DFT results

Calculations on the gas-phase ion-pair formation e⁻ + ZrF2(NMe2)2 → ZrF2(NMe2)⁺ + NMe2⁻ + e⁻ with PBE0-D3(BJ)//ωB97X-D3(BJ) (remark: not checked against measurements) yield a thermochemical reaction threshold ΔE(0 K) of 9.90 eV.
With CCSD(T)//ωB97X-D3(BJ), we obtain for RhF(g) + e⁻ → Rh(g) + F⁻(g) (remark: not checked against measurements; a ground state's spin is unsure; an atom's spin-orbit lowering may be too small) a thermochemical reaction threshold ΔE(0 K) of 0.61 eV.
Calculations on the gas-phase dissociative ionization e⁻ + Mn(allyl)2 → Mn(allyl)⁺ + allyl + 2 e⁻ with B2GP-PLYP-D3(BJ)//ωB97X-D3(BJ) (remark: not checked against measurements; a ground state's spin is unsure; spin-contaminated) yield a thermochemical reaction threshold ΔE(0 K) of 8.91 eV.
With CCSD(T)//ωB97X-D3(BJ), we obtain for the electron-induced loss of a singly charged chlorine cation from gas-phase CCl3O leaving neutral COCl2 and 2 free electrons (parent molecule: trichloromethoxy radical) (remark: not checked against measurements) a thermochemical reaction threshold ΔE(0 K) of 12.15 eV.